Computed values

ordered Mg$_{0.25}$Zn$_{0.75}$Pd in #123
functional: PBEsol
bulk modulus: 149 GPa

AgAlO2 in I-42d
functional: M06-HF
computed band gap: 10.06 eV
measured: AgAlO2 (orthorhombic β, Pna21): band gap = 2.95 eV

ZnCrTi$_2$ (110) surface in #123, 8.7 Å slab
functional: vdW-DF2
computed band gap: 0.00 eV

HfZr6In in P-6m2
functional: PET-MAD-S 1.6 (machine-learned potential)
shear modulus (Hill average): 12.34 GPa
Young's modulus (Hill average): 35.33 GPa
elastic constant C11: 101.8 GPa
elastic constant C12: 98.62 GPa
elastic constant C13: 55.17 GPa
elastic constant C33: 153.3 GPa

Ca2MgAsSb in Cmc21, Na substituting for Ca (9-fold site), 1 in 12
functional: LDA
remark: doubtful: it includes the strain energy of another functional's geometry
substitution energy: 1.87 eV

Pd10SeS in P-1
functional: HSE06
density of states within about 0.4 eV of the Fermi level: 0.484 states/eV per atom

PbFAt in P4/nmm, sheet, 2 layers
functional: HSE06
computed smallest direct gap: 2.511 eV

Rb2CdF2Cl2, (100) film, about 9 Å thick (on the ordered crystal's own axes)
functional: HSE06
electron affinity: 1.77 eV

Pd$_3$V$_2$ (100) surface in #63, 13.5 Å slab
functional: MS-B86bl
net magnetic moment: 0.71 μB per atom

Li$_2$SeI$_6$ in #148, nanosheet, layer number N = 1
functional: MACE-MPA-0+D3(BJ) (machine-learned potential)
cleavage energy: 0.21 J/m²

MgCdZn4O6 in P3, Al substituting for Zn (site 1 of 2), 1 in 12
functional: r2SCAN+SOC
remark: doubtful: it includes the strain energy of another functional's geometry
substitution energy: -2.99 eV

W2B in I4/mcm
functional: LDA
density of states within about 0.4 eV of the Fermi level: 0.556 states/eV per atom

Cd5ZnSe3Te3 in P3m1, P substituting for Te (site 2 of 3), 1 in 9
functional: PBEsol
substitution energy: 1.35 eV

InRhRuTi (110) surface in #216, 4.4 Å slab
functional: HSE06
computed band gap: 0.00 eV

VMnTlCl$_6$ (11-20) surface in #149, 6.3 Å slab
functional: HSE06
largest spin moment on one atom: 4.468 μB

Pt3Cu4 in C2/m
functional: PET-OMAD-S (machine-learned potential)
bulk modulus: 191 GPa

CdHg4Se4Te in I-4m2
functional: PET-OMat-S (machine-learned potential)
volume: 31.8 Å³ per atom

FeSr$_2$O$_3$Br in #129, nanosheet, layer number N = 1
functional: BEEF-vdW
remark: doubtful
work function: 5.27 eV

ZnAu$_5$Sr in #119
functional: PET-MAD-S 1.6 (machine-learned potential)
volume: 19.8 Å³ per atom

Nb$_3$B$_2$ in #127, Fe substituting for Nb (12-fold site), substituted fraction x = 1/18
functional: HSE03
density of states within about 0.4 eV of the Fermi level: 0.273 states/eV per atom
spin polarisation near the Fermi level: 2.78 %
net spin moment of the cell: 2.804 μB
largest spin moment on one atom: 3.115 μB

InCuAgHf, slab model of the (110) surface, about 14 Å thick, with gold in place of the outermost silver
functional: PBEsol
density of states within about 0.2 eV of the Fermi level: 0.434 states/eV per atom

6H-FeBaO$_3$, Y substituting for Ba (site 2 of 2), substituted fraction x = 1/6
functional: N12
remark: doubtful: it includes the strain energy of another functional's geometry
substitution energy: -1.32 eV

Pb7STe6 in C2/m, neutral Pb vacancy (site 3 of 4), 42-atom cell
functional: HSE06
computed widest gap near the Fermi level: 1.265 eV
computed gap between filled and empty levels: 0.000 eV

Zn$_4$Mg$_2$Se$_2$S$_3$Te in #8
functional: HSE06
remark: doubtful: it includes the strain energy of another functional's geometry
energy of mixing from Mg2Zn4Se5Te and Mg2Zn4S5Te in the Cm structure: -1.636 meV/atom